Si-N bond scission by aqueous HF in Si(NH2)(OH)2-N(SiH3)2 (a model cluster for Si3N4), explicit solvation by 3 further H2O, 1 mol dm⁻³ etchant, by an associative mechanism by LC-ωPBE-D3(BJ)/SMD//B3LYP-D4 (remark: this method missed its lab check) -> Gibbs energy of the reactant complex relative to the separated reactants (25 °C) -2.6 kJ/mol, Gibbs energy of the first transition state relative to the separated reactants (Si-F forms, 25 °C) 23.8 kJ/mol, Gibbs energy of the first intermediate relative to the separated reactants (adduct, 25 °C) -31.4 kJ/mol, Gibbs energy of the second intermediate relative to the separated reactants (adduct, 25 °C) 42.3 kJ/mol, Gibbs energy of the third intermediate relative to the separated reactants (adduct, 25 °C) 25.1 kJ/mol, Gibbs energy of the fourth transition state relative to the separated reactants (Si-N breaks, 25 °C) 25.3 kJ/mol
aqueous-phase reaction of the F⁻ ion with the hydrogen-terminated Si10 cage that cleaves the SiH2-Si bond at an edge site representing the (100) surface, explicit solvation by 3 extra waters, 1 molar etchant, direct channel, not via an adduct by LC-ωPBE-D3(BJ)/SMD//B3LYP-D4 (remark: this method missed its lab check) -> Gibbs energy of the reactant complex relative to the separated reactants (25 °C) 33.1 kJ/mol, Gibbs energy of the first transition state relative to the separated reactants (Si-F forms and Si-Si breaks, 25 °C) 116.6 kJ/mol, Gibbs energy of the intermediate relative to the separated reactants (with the bond broken and a new group on the center, 25 °C) 100.2 kJ/mol, Gibbs energy of the second transition state relative to the separated reactants (Si-O forms and H transfer, 25 °C) 116.5 kJ/mol, Gibbs energy of the product complex relative to the separated reactants (25 °C) 4.3 kJ/mol
breaking of the Si–O bond in the SiO2 model compound Si(OSiH3)(OH)2-OSiH3 by ethanoic acid under aqueous conditions, explicit solvation by 3 further H2O, 1 mol dm⁻³ etchant, by an associative mechanism by ωB97M-V/C-PCM//B3LYP-D4 (remark: this method missed its lab check) -> Gibbs energy of the reactant complex relative to the separated reactants (25 °C) 17.6 kJ/mol, Gibbs energy of the first transition state relative to the separated reactants (Si-O forms, 25 °C) 86.9 kJ/mol, Gibbs energy of the first intermediate relative to the separated reactants (adduct, 25 °C) 81.0 kJ/mol, Gibbs energy of the second intermediate relative to the separated reactants (adduct, 25 °C) 73.6 kJ/mol, Gibbs energy of the third transition state relative to the separated reactants (Si-O breaks, 25 °C) 77.7 kJ/mol, Gibbs energy of the product complex relative to the separated reactants (25 °C) 49.5 kJ/mol
oxidation by aqueous HO2⁻ of the Si-Si bond at a (100)-like SiH2-Si edge site of the H-terminated Si10 cage model of silicon, stepwise oxidation mechanism, 3 additional explicit waters, etchant concentration 1 mol/L by ωB97M-V/C-PCM//B3LYP-D4 (remark: this method missed its lab check) -> Gibbs energy of the reactant complex relative to the separated reactants (25 °C) 25.2 kJ/mol, Gibbs energy of the first transition state relative to the separated reactants (Si-O forms, 25 °C) 31.0 kJ/mol, Gibbs energy of the intermediate relative to the separated reactants (adduct, 25 °C) 6.9 kJ/mol, Gibbs energy of the second transition state relative to the separated reactants (Si-O forms, Si-Si breaks and O-O breaks, 25 °C) 39.0 kJ/mol, Gibbs energy of the product complex relative to the separated reactants (25 °C) -463.9 kJ/mol
oxidation of SiH2(OH)–GeH3 (SiGe model cluster) at the Si–Ge bond by CH3COOOH(aq), stepwise oxidation mechanism, 3 additional explicit waters, etchant concentration 1 mol/L by ωB97M-V/C-PCM//B3LYP-D4 (remark: this method missed its lab check) -> Gibbs energy of the reactant complex relative to the separated reactants (25 °C) 27.3 kJ/mol, Gibbs energy of the first transition state relative to the separated reactants (Si-O forms and 2 H transfers, 25 °C) 81.9 kJ/mol, Gibbs energy of the first intermediate relative to the separated reactants (adduct, 25 °C) 77.2 kJ/mol, Gibbs energy of the second intermediate relative to the separated reactants (adduct, 25 °C) 31.0 kJ/mol, Gibbs energy of the third transition state relative to the separated reactants (Si-O forms, Ge-O forms, Si-Ge breaks and O-O breaks, 25 °C) 85.6 kJ/mol, Gibbs energy of the product complex relative to the separated reactants (25 °C) -440.7 kJ/mol
aqueous cleavage of the Si-H bond of Si(SiH3)3-H (a cluster model of silicon) by HF with acetic acid, 3 extra explicit H2O, [preassociated etchant] = 1 M, direct route, no adduct by PBE0-D3(BJ)/SMD//B3LYP-D4 (remark: this method missed its lab check) -> Gibbs energy of the reactant complex relative to the separated reactants (25 °C) 25.4 kJ/mol, Gibbs energy of the transition state relative to the separated reactants (Si-F forms, Si-H breaks and 5 H transfers, 25 °C) 89.2 kJ/mol, Gibbs energy of the product complex relative to the separated reactants (25 °C) -3.6 kJ/mol
aqueous cleavage of the B-O bond of [B(OH)F2-OSiH3]⁻ (a cluster model of borosilicate glass) by H3PO4, 3 additional explicit water molecules, 1 M etchant, dissociative pathway by r2SCAN-D4/SMD//B3LYP-D4 (remark: this method missed its lab check) -> Gibbs energy of the reactant complex relative to the separated reactants (25 °C) -2.8 kJ/mol, Gibbs energy of the first transition state relative to the separated reactants (B-O breaks and H transfer, 25 °C) 46.6 kJ/mol, Gibbs energy of the intermediate relative to the separated reactants (with the bond broken and nothing in its place, 25 °C) 42.1 kJ/mol, Gibbs energy of the product complex relative to the separated reactants (25 °C) -2.4 kJ/mol
aqueous cleavage of the Ge-Ge bond of Ge(GeH3)(OH)2-GeH3 (a cluster model of germanium) by water (helped by F⁻), explicit solvation by 3 extra waters, 1 molar etchant, direct channel, not via an adduct by ωB97M-V/SMD//B3LYP-D4 (remark: this method missed its lab check) -> Gibbs energy of the reactant complex relative to the separated reactants (25 °C) 12.9 kJ/mol, Gibbs energy of the first transition state relative to the separated reactants (Ge-O forms, Ge-Ge breaks and H transfer, 25 °C) 113.1 kJ/mol, Gibbs energy of the first intermediate relative to the separated reactants (with the bond broken and a new group on the center, 25 °C) 106.8 kJ/mol, Gibbs energy of the second intermediate relative to the separated reactants (with the bond broken and a new group on the center, 25 °C) 114.5 kJ/mol, Gibbs energy of the third transition state relative to the separated reactants (H transfer, 25 °C) 114.5 kJ/mol, Gibbs energy of the product complex relative to the separated reactants (25 °C) -0.5 kJ/mol
Si(NHSiH3)2F-NHSiH3 + NH4⁺/HF2⁻ reaction in water (Si–N cleavage, silicon nitride cluster model), extra explicit H2O: 3, etchant: 1 mol/L, preassociated, mechanism: associative by ωB97M-V/SMD//B3LYP-D4 (remark: this method missed its lab check) -> Gibbs energy of the reactant complex relative to the separated reactants (25 °C) 29.5 kJ/mol, Gibbs energy of the first transition state relative to the separated reactants (Si-F forms, 25 °C) 49.1 kJ/mol, Gibbs energy of the first intermediate relative to the separated reactants (adduct, 25 °C) 16.7 kJ/mol, Gibbs energy of the second transition state relative to the separated reactants (2 H transfers, 25 °C) 29.0 kJ/mol, Gibbs energy of the second intermediate relative to the separated reactants (adduct, 25 °C) -0.6 kJ/mol, Gibbs energy of the third transition state relative to the separated reactants (Si-N breaks, 25 °C) 18.7 kJ/mol
aqueous Si-Br bond hydrolysis in the halogen-etched Si model cluster Si(SiH3)3-Br, extra explicit H2O: 3, medium: pure water, mechanism: associative by r2SCAN-D4/SMD//B3LYP-D4 (remark: this method missed its lab check) -> Gibbs energy of the reactant complex relative to the separated reactants (25 °C) 22.0 kJ/mol, Gibbs energy of the intermediate relative to the separated reactants (adduct, 25 °C) 12.3 kJ/mol, Gibbs energy of the second transition state relative to the separated reactants (Si-Br breaks and H transfer, 25 °C) 13.5 kJ/mol, Gibbs energy of the product complex relative to the separated reactants (25 °C) -5.4 kJ/mol
Si cluster model SiH2(OH)-SiH2F undergoing Si-Si oxidation by aqueous peroxyacetic acid, stepwise oxidation mechanism, 3 additional explicit waters, etchant concentration 1 mol/L by LC-ωPBE-D3(BJ)/SMD//B3LYP-D4 (remark: this method missed its lab check) -> Gibbs energy of the reactant complex relative to the separated reactants (25 °C) 12.9 kJ/mol, Gibbs energy of the intermediate relative to the separated reactants (with the bond whole, 25 °C) 32.6 kJ/mol, Gibbs energy of the second transition state relative to the separated reactants (Si-O forms, Si-Si breaks and O-O breaks, 25 °C) 81.4 kJ/mol, Gibbs energy of the product complex relative to the separated reactants (25 °C) -548.7 kJ/mol
aqueous Ge(GeH3)2(OH)-SiH3 + HF reaction (Ge–Si cleavage, SiGe cluster model), explicit solvation by 3 extra waters, 1 molar etchant, direct channel, not via an adduct by ωB97M-V/SMD//B3LYP-D4 (remark: this method missed its lab check) -> Gibbs energy of the reactant complex relative to the separated reactants (25 °C) 18.5 kJ/mol, Gibbs energy of the transition state relative to the separated reactants (Ge-F forms, Ge-Si breaks and 2 H transfers, 25 °C) 151.1 kJ/mol, Gibbs energy of the product complex relative to the separated reactants (25 °C) -13.6 kJ/mol
aqueous-phase Si–H bond breaking induced by F⁻ in the SiH(SiH3)2–H cluster representing Si, explicit solvation by 2 further H2O, 1 mol dm⁻³ etchant, by an associative mechanism by ωB97M-V/SMD//B3LYP-D4 (remark: this method missed its lab check) -> Gibbs energy of the reactant complex relative to the separated reactants (25 °C) 26.1 kJ/mol, Gibbs energy of the first transition state relative to the separated reactants (Si-F forms, 25 °C) 48.5 kJ/mol, Gibbs energy of the intermediate relative to the separated reactants (adduct, 25 °C) 39.2 kJ/mol, Gibbs energy of the second transition state relative to the separated reactants (Si-H breaks and H transfer, 25 °C) 109.7 kJ/mol, Gibbs energy of the product complex relative to the separated reactants (25 °C) -19.3 kJ/mol
aqueous Si-O scission with HF2⁻ as the etching species (Si(OH)3-OSi(OH)3 cluster for SiO2), explicit solvation by 3 further H2O, 1 mol dm⁻³ etchant, by an associative mechanism by r2SCAN-D4/SMD//B3LYP-D4 (remark: this method missed its lab check) -> Gibbs energy of the reactant complex relative to the separated reactants (25 °C) -19.2 kJ/mol, Gibbs energy of the first transition state relative to the separated reactants (Si-F forms and H transfer, 25 °C) 26.3 kJ/mol, Gibbs energy of the first intermediate relative to the separated reactants (adduct, 25 °C) 9.1 kJ/mol, Gibbs energy of the second transition state relative to the separated reactants (H transfer, 25 °C) 15.5 kJ/mol, Gibbs energy of the second intermediate relative to the separated reactants (adduct, 25 °C) 16.4 kJ/mol, Gibbs energy of the third transition state relative to the separated reactants (Si-O breaks, 25 °C) 24.9 kJ/mol
aqueous cleavage of the Ge-O bond of GeF3-OSiH3 (a cluster model of SiGe's oxide) by H2O2 (keeping its O-O bond), explicit solvation by 3 further H2O, 1 mol dm⁻³ etchant, by an associative mechanism by ωB97M-V/C-PCM//B3LYP-D4 (remark: this method missed its lab check) -> Gibbs energy of the reactant complex relative to the separated reactants (25 °C) 40.5 kJ/mol, Gibbs energy of the first intermediate relative to the separated reactants (adduct, 25 °C) -0.3 kJ/mol, Gibbs energy of the second transition state relative to the separated reactants (Ge-O forms, 25 °C) 3.4 kJ/mol, Gibbs energy of the second intermediate relative to the separated reactants (adduct, 25 °C) -11.7 kJ/mol, Gibbs energy of the third intermediate relative to the separated reactants (adduct, 25 °C) -22.7 kJ/mol, Gibbs energy of the fourth transition state relative to the separated reactants (Ge-O breaks, 25 °C) 13.7 kJ/mol
water attack on cluster-modeled SiO2 (SiF3-OSi(OH)3) with Si-O bond rupture in aqueous solution, extra explicit H2O: 3, medium: pure water, mechanism: associative by ωB97M-V/C-PCM//B3LYP-D4 (remark: this method missed its lab check) -> Gibbs energy of the reactant complex relative to the separated reactants (25 °C) 7.7 kJ/mol, Gibbs energy of the first transition state relative to the separated reactants (Si-O forms, 25 °C) 22.1 kJ/mol, Gibbs energy of the first intermediate relative to the separated reactants (adduct, 25 °C) 11.2 kJ/mol, Gibbs energy of the second intermediate relative to the separated reactants (adduct, 25 °C) 19.9 kJ/mol, Gibbs energy of the third transition state relative to the separated reactants (H transfer, 25 °C) 38.0 kJ/mol, Gibbs energy of the third intermediate relative to the separated reactants (adduct, 25 °C) 30.2 kJ/mol